{"formula": "Mo3Se5S", "case": "two-dimensional (2D) nanosheet", "xc": "WC", "remark": "doubtful: it includes the strain energy of another functional's geometry", "energy of mixing from MoS2 and MoSe2 as such sheets [meV/atom]": -0.014}